Computed values

When SnInLi in #194 is calculated with revPBE+D3(BJ) (remark: doubtful), the density of states within about 0.2 eV of the Fermi level is 0.323 states/eV per atom. We ran DFT (PBEsol) on VTi₂ZrSi₄ in #47 (shear strain of +4.5% between the [100] and [010] directions) and found that its density of states within about 0.2 eV of the Fermi level is 0.576 states/eV per atom, its energy relative to the unstrained cell is 7.231 meV/atom and its shear stress is 3.479 GPa. We ran DFT (PBE) on BiPb in #123 and found that its density of states within about 0.2 eV of the Fermi level is 0.530 states/eV per atom and its mean Fermi velocity is 11.03 10⁵ m/s. We ran DFT (PBEsol) on Sr2HfRuO6 in C2/m (-1% biaxial strain in the (100) plane) and found that its density of states within about 0.2 eV of the Fermi level is 0.265 states/eV per atom, its spin polarisation near the Fermi level is -90.69 %, its largest spin moment on one atom is 1.378 μB, its energy relative to the unstrained cell is 3.692 meV/atom and its mean in-plane stress, positive in tension is -4.479 GPa. When rutile MoO₂ in #136 is calculated with AM05, the density of states within about 0.2 eV of the Fermi level is 0.667 states/eV per atom, the spin polarisation near the Fermi level is 30.20 % and the largest spin moment on one atom is 0.961 μB. When InZr₃N₄ in #221 is calculated with SCAN, the density of states within about 0.2 eV of the Fermi level is 0.278 states/eV per atom. When Ni₆Si₂Ge in #174 (under 20 GPa) is calculated with r2SCAN meta-GGA, the density of states within about 0.2 eV of the Fermi level is 0.365 states/eV per atom. When tetragonal CoLa₂O₄ in #139 (+2% [100] uniaxial strain, lateral dimensions fixed) is calculated with DFT (PBE), the density of states within about 0.2 eV of the Fermi level is 0.448 states/eV per atom and the largest spin moment on one atom is 1.812 μB. When unstrained CoLa2O4 (Cmce) is measured, the ordered moment is 2.9 μB (for Co). When CrZrN₂ in #166 is calculated with r2SCAN meta-GGA, the density of states within about 0.2 eV of the Fermi level is 0.191 states/eV per atom, the mean Fermi velocity is 7.097 10⁵ m/s, the spin polarisation near the Fermi level is -75.97 % and the largest spin moment on one atom is 2.381 μB. We ran r2SCAN meta-GGA on bct Sn in I4/mmm (-1.2% uniaxial strain along [100]) and found that its density of states within about 0.2 eV of the Fermi level is 0.524 states/eV per atom, its mean Fermi velocity is 15.59 10⁵ m/s, its energy relative to the unstrained cell is 0.170 meV/atom and its uniaxial stress, positive in tension is -0.347 GPa. We ran AM05 on SnVS₄ in #65 (under 1 GPa) and found that its density of states within about 0.2 eV of the Fermi level is 0.449 states/eV per atom, its spin polarisation near the Fermi level is 59.62 % and its largest spin moment on one atom is 1.158 μB. When TaW2MoN4 in P-3m1 (-2.4% biaxial strain in the (0001) plane) is calculated with DFT (PBE), the density of states within about 0.2 eV of the Fermi level is 0.404 states/eV per atom.